Simulation summary

1. WZ GaAs, under biaxial strain of -1.5% in the (11-20) plane: LDA strain energy 5.147 meV per atom, average in-plane normal stress (+ tensile, − compressive) -2.449 GPa
2. CdHg2ZnTeS3 in Amm2, orthorhombic, +4.5% shear deformation between [010] and [001]: r²SCAN strain energy 4.618 meV per atom, stress in shear 1.246 GPa
3. BaMgAsBr in P4/nmm, tetragonal, under biaxial strain of +2% in the (110) plane: PET-OMAD-S (machine-learned potential) strain energy 4.371 meV per atom, average in-plane normal stress (+ tensile, − compressive) 1.183 GPa
4. Ba2WO5 in Pnma, orthorhombic, +3.6% strain along the [100] axis, no transverse cell relaxation: r²SCAN (remark: doubtful: two programs disagree under PBEsol) strain energy 7.028 meV per atom
5. Fr4Na4Te3Se in I4mm, tetragonal, +3% strain along the [110] axis, no transverse cell relaxation: r²SCAN strain energy 3.129 meV per atom, σ_uniaxial (tensile > 0) 0.819 GPa
6. Ag in Fm-3m, cubic, under biaxial strain of +3% in the (111) plane: LAK (remark: doubtful) strain energy 11.84 meV per atom
7. Cs2Rb2BeAsP in R3m, rhombohedral, under biaxial strain of +0.75% in the (0001) plane: PET-OMat-S (machine-learned potential) strain energy 0.406 meV per atom, average in-plane normal stress (+ tensile, − compressive) 0.210 GPa
8. CsHO in Cmc2_1, orthorhombic, under biaxial strain of +1.5% in the (001) plane: LDA strain energy 1.057 meV per atom, average in-plane normal stress (+ tensile, − compressive) 0.703 GPa
9. B3PAsSb in Cm, monoclinic, +0.8% uniaxial strain parallel to [100]: PBEsol strain energy 0.849 meV per atom, σ_uniaxial (tensile > 0) 2.454 GPa
10. Ca2La4CoNi3 in Cm, monoclinic, under biaxial strain of +1% in the (001) plane: PET-OMat-S (machine-learned potential) strain energy 0.969 meV per atom, average in-plane normal stress (+ tensile, − compressive) 0.576 GPa
11. In2CdF4 in I4/mmm, tetragonal, under biaxial strain of +1.2% in the (001) plane: r2SCAN+rVV10 strain energy 1.641 meV per atom, average in-plane normal stress (+ tensile, − compressive) 1.339 GPa
12. AuBiS2 in R-3m, rhombohedral, under biaxial strain of +0.75% in the (0001) plane: r²SCAN strain energy 0.498 meV per atom, average in-plane normal stress (+ tensile, − compressive) 0.371 GPa
13. B3 MgTe, -1% uniaxial strain parallel to [001]: PET-MAD-S 1.6 (machine-learned potential) strain energy 0.094 meV per atom, σ_uniaxial (tensile > 0) -0.141 GPa
14. ZnAlAsS in R3m, rhombohedral, (10-10)-plane biaxial strain: +3%, cell clamped out of plane: r²SCAN strain energy 20.34 meV per atom, average in-plane normal stress (+ tensile, − compressive) 4.787 GPa
15. LaYCu2S4 in P-3m1, trigonal, under biaxial strain of -0.75% in the (11-20) plane: PBEsol strain energy 0.998 meV per atom, average in-plane normal stress (+ tensile, − compressive) -0.791 GPa
16. Al3PSb2 in I-4m2, tetragonal, (110)-plane biaxial strain: +1%, cell clamped out of plane: PBEsol strain energy 2.138 meV per atom, average in-plane normal stress (+ tensile, − compressive) 1.333 GPa
17. VPbO2 in R-3m, +3% uniaxial strain along [1-100]: CHGNet 0.3.0 (machine-learned potential) strain energy 0.800 meV per atom, σ_uniaxial (tensile > 0) 1.617 GPa
18. tungstenite (WS2) in P6_3/mmc, hexagonal, +1% uniaxial strain parallel to [11-20]: rev-vdW-DF2 strain energy 1.177 meV per atom, σ_uniaxial (tensile > 0) 2.203 GPa
19. InGa5As3Sb3 in P3m1, +2.4% biaxial strain in the (0001) plane, other dimensions held: r²SCAN (remark: doubtful: two programs disagree under PBEsol) strain energy 13.11 meV per atom
20. rutile GeO2, +0.8% uniaxial strain parallel to [110]: PBEsol strain energy 0.680 meV per atom, σ_uniaxial (tensile > 0) 3.187 GPa
21. Pb2AlTaO6 in Fm-3m, cubic, under biaxial strain of -3% in the (001) plane: PBEsol strain energy 23.94 meV per atom, average in-plane normal stress (+ tensile, − compressive) -11.01 GPa
22. pyrophyllite dehydroxylate (Al2Si4O11), +0.75% uniaxial strain parallel to [010]: rVV10 strain energy 0.356 meV per atom, σ_uniaxial (tensile > 0) 1.156 GPa
23. In3Al2GaSb6 in P31m, trigonal, under biaxial strain of +0.75% in the (0001) plane: SevenNet-0 (machine-learned potential) strain energy 0.709 meV per atom, average in-plane normal stress (+ tensile, − compressive) 0.464 GPa
24. Sn2GeSi in P-4m2, -0.5% biaxial strain in the (001) plane: PET-OMAD-S (machine-learned potential) strain energy 0.340 meV per atom, average in-plane normal stress (+ tensile, − compressive) -0.397 GPa